{"compound": "amorphous phase of In-Ga-Zn-O with 2:1:1 cation stoichiometry", "system": "O atom (bonded to 2 In and 2 Zn; 3.87 Å from the defect) at interstitial H (charge +1; as a hydroxyl; nearest metals Zn at 2.4 Å, In at 2.6 Å, Zn at 2.6 Å, Ga at 2.7 Å and In at 2.8 Å)", "method": "HSE06 on r2SCAN geometries", "remark": "such values missed their lab check; a learned potential made the glass; includes a lasting rearrangement of the glass", "¹⁷O quadrupole coupling constant (C_Q) [MHz]": 3.70}
{"compound": "amorphous InGaZnO4 (cooled at 3 K/ps)", "system": "O atom (bonded to 1 In, 1 Ga and 1 Zn; 3.00 Å from the defect) at an O vacancy (charge +2; the missing O was bonded to 2 In and 1 Ga; nearest metals In at 2.5 Å, In at 2.6 Å, Ga at 2.6 Å, Ga at 3.2 Å and Zn at 3.2 Å)", "method": "r2SCAN", "remark": "not checked against measurements; a learned potential made the glass; without the cell's charged background, about 0.2 eV higher per unit of positive charge; with the core hole its sign may differ", "ΔE_B(O 1s, initial state) with respect to the pristine-film O average [eV]": 0.08, "O 1s BE shift (initial state only, same atom, defective minus pristine) [eV]": 0.39}